Simulation summary

Ni-Au compound Ni2Au (P-3m1) by WC → computed energy gap 0.0 eV